Simulation summary

compound, symmetry, system, functional, remark, cell volume per atom [Å³/atom]
rhombohedral Cu₂TiCl₆, R3, -, r2SCAN+D3(BJ), -, 21.4
rhombohedral YPd₂Zn, R3̄m, -, PBEsol, -, 18.0
tetragonal Ni₃PdPt₄Pb₄, I4mm, -, PET-OMat-S (machine-learned potential), -, 18.3
PbHg4SeTe4, Imm2, -, optB88-vdW, -, 36.2
Ta3RhFe2Al3, P-62m, -, MACE-MPA-0 (machine-learned potential), -, 14.7
VNi, P4/mmm, -0.5% uniaxial strain along [001], TM, -, 11.6
tetragonal CoPt₃Al₁₂, P4/mmm, -0.75% biaxial strain in the (001) plane, r2SCAN, -, 14.2
cubic Sc₂Ni₂Se₇, Fd3̄m, -, PBEsol, -, 19.8
orthorhombic Ti₃Mo, Imma, -, PBEsol, -, 15.9
orthorhombic ordered SnS₀.₂Te₀.₈, Imm2, -, PBEsol, -, 30.1
trigonal Sr₃MnBi₂O₉, P3̄m1, -, HSEsol, -, 13.6
tetragonal MnNiZn₂, I4/mmm, at 3 GPa, HSE06, doubtful: it relaxed to a cell whose proportions differ from the given one's by over 8%, 13.2
monoclinic ordered Cd₀.₇₅Hg₀.₂₅Se, Pm, -3.6% biaxial strain in the (100) plane, PET-MAD-S 1.6 (machine-learned potential), -, 27.9
cubic HfZrIr₆B, F4̄3m, -, r2SCAN, -, 14.6
monoclinic Ru₂CuAl₆, C2/m, +2.4% uniaxial strain along [100], r2SCAN, -, 13.9
monoclinic Fe₃In₄, C2/m, -, r2SCAN, -, 19.4